r2SCAN with HSE06 band edges + a polaron self-interaction correction predicts that bromine at the oxygen position (Br_O) in tetragonal PbTiO₃ in P4mm, tetragonal (on the 1b site with 1 Ti neighbours at a mean 1.76 Å) (remark: such peaks were too low in GaN; this method missed its lab check on levels) has an emission peak if radiative (hole capture at charge 0) of 2.03 eV.